1. LaZnPO in No. 129, for T = 300 K: r²SCAN median mean free path of heat carriers 30 nm, median group velocity vg of the heat carriers 2.4 km s⁻¹, τ_median of heat-conducting phonons 13 ps
2. AuSbTe in No. 15, for T = 600 K: r²SCAN+rVV10 cubic-to-harmonic force ratio in percent at classical thermal displacements 29, percentage contribution of four-phonon processes to the scattering of heat-carrying phonons 20, off-diagonal contribution to lattice thermal conductivity in percent 8
3. 6H-rubidium magnesium hydride, n-type carriers: HSE06+SOC Seebeck coefficient at 300 K and a carrier concentration of 1e+18 cm⁻³ -370 μV/K, Seebeck coefficient at 300 K and a carrier concentration of 1e+19 cm⁻³ -183 μV/K, Seebeck coefficient at 300 K and a carrier concentration of 1e+20 cm⁻³ -55 μV/K
4. Ba3Dy4O9 in No. 155: HSE06 high-frequency dielectric constant 3.71, refr. index 1.93, birefringence 0.022, electronic zero-frequency reflectivity R(0) 0.100, electronic dipole polarizability 30.8 Å³ per formula unit
5. La2GaN3 in C2/c, at 600 K: r²SCAN median mean free path of heat carriers 13 nm, median group velocity vg of the heat carriers 2.8 km s⁻¹, τ_median of heat-conducting phonons 3.4 ps
6. BiCuSe2 in No. 62: r²SCAN+rVV10 minimum Cu–Se interatomic distance 2.38 Å, minimum Bi–Se interatomic distance 2.70 Å
7. Co5RhO8 in No. 166: r²SCAN+U vibrational free energy at 50 K 79 meV atom⁻¹, vibrational free energy at 100 K 78 meV atom⁻¹, vibrational free energy at 200 K 72 meV atom⁻¹, vibrational free energy at 298 K 61 meV atom⁻¹, vibrational free energy at 600 K -8 meV atom⁻¹, vibrational free energy at 1000 K -154 meV atom⁻¹
8. ZnNiF6 in No. 148, for T = 300 K: r²SCAN+U κph ∥ a 5.7 W/(m K), lattice thermal conductivity κl in the b direction 5.7 W/(m K), lattice thermal conductivity κl in the c direction 8.0 W/(m K)
9. BaMn2(P2O7)2 in No. 2, for T = 600 K: r²SCAN+U κ_lat 1.8 W/(m K), κL (isotopically pure) 1.8 W/(m K), lattice thermal conductivity κL for 100 nm grains 1.6 W/(m K), thermal diffusivity of the lattice 0.68 mm²/s, heat capacity at constant volume (Cv) 2.65 MJ/(m³ K), specific-heat-weighted anharmonic phonon linewidth in percent of frequency 3.3
10. rock-salt lanthanum monoantimonide in No. 225: r²SCAN+SOC (remark: The undoped crystal's own electrons and holes change the coefficient by 10 μV/K or more up to 10²⁰ per cm³ at 300 K, up to 10²⁰ at 600 K and up to 10²⁰ at 900 K, and the second set's often at heavier doping and lower temperature too. Those values, of which some even have their sign reversed, hang on the overlap, and on giving electrons and holes the same relaxation time. r2SCAN can close a real gap. HSE06 gives these bands no gap) carrier concentration n = p in the undoped material at 300 K 1.2e+20 cm⁻³, carrier concentration n = p in the undoped material at 600 K 1.4e+20 cm⁻³, carrier concentration n = p in the undoped material at 900 K 1.8e+20 cm⁻³
11. CuHg2AlSe4 in No. 82: r²SCAN+SOC (remark: The undoped crystal's own electrons and holes change the coefficient by 10 μV/K or more up to 10¹⁸ per cm³ at 300 K, up to 10¹⁹ at 600 K and up to 10²⁰ at 900 K, and the second set's often at heavier doping and lower temperature too. Those values, of which some even have their sign reversed, hang on the gap, and on giving electrons and holes the same relaxation time. r2SCAN usually makes a gap too narrow. HSE06 gives these bands a gap of 0.82 eV) thermopower S (undoped, T = 300 K) -195 μV/K, thermopower S (undoped, T = 600 K) -113 μV/K, thermopower S (undoped, T = 900 K) -90 μV/K
12. Y4PtGa12 in No. 229: r²SCAN phonon energy ħω below which 50% of the resistivity ρ(77 K) arises 13 meV
13. CaSn2O5 in No. 2: r²SCAN mean vibrational wavenumber of the Ca sublattice 240 1/cm, mean vibrational wavenumber of the Sn sublattice 203 1/cm, mean vibrational wavenumber of the O sublattice 435 1/cm
14. HgZnSe2 in No. 31, for T = 300 K: r²SCAN+rVV10 median speed of heat-carrying phonons along the highest-κ direction 1.4 km s⁻¹, median relaxation time of heat-carrying phonons along the highest-κ direction 4.4 ps
15. Cu2HgSnSe2S2 in Fmm2, holes: HSE06+SOC Seebeck coefficient at 300 K and a carrier concentration of 1e+19 cm⁻³ 319 μV/K, Seebeck coefficient at 300 K and a carrier concentration of 1e+20 cm⁻³ 160 μV/K, Seebeck coefficient at 300 K and a carrier concentration of 1e+21 cm⁻³ 59 μV/K
16. AgAuF6 in No. 148, p-type transport: r²SCAN+SOC (remark: The undoped crystal's own electrons and holes change the coefficient by 10 μV/K or more up to 10¹⁸ per cm³ at 600 K and up to 10¹⁹ at 900 K, and the second set's often at heavier doping and lower temperature too. Those values hang on the gap, and on giving electrons and holes the same relaxation time. r2SCAN usually makes a gap too narrow. HSE06 gives these bands a gap of 1.39 eV) Seebeck coefficient at 600 K and a carrier concentration of 1e+18 cm⁻³ 678 μV/K, Seebeck coefficient at 600 K and a carrier concentration of 1e+19 cm⁻³ 586 μV/K, Seebeck coefficient at 600 K and a carrier concentration of 1e+20 cm⁻³ 389 μV/K, Seebeck coefficient at 600 K and a carrier concentration of 1e+21 cm⁻³ 192 μV/K